compound, space group, theory, result
CaHCl2, C2/m, r2SCAN+rVV10, absolute value of eQV_zz/h at the hydrogen nucleus 0.212 MHz; highest NQR transition frequency for H 0.163 MHz
Hf2GaAs3, P-4m2, r²SCAN, absolute value of eQV_zz/h at the gallium nucleus 48.8 MHz; highest NQR transition frequency for Ga 24.4 MHz
Mg2Fe3Ge4, Fmmm, r²SCAN, absolute value of eQV_zz/h at the germanium nucleus 49.9 MHz; highest NQR transition frequency for Ge 8.29 MHz
C14H20MnN2O10, P-1, r2SCAN+rVV10, absolute value of eQV_zz/h at the manganese nucleus 10.9 MHz; highest NQR transition frequency for Mn 2.96 MHz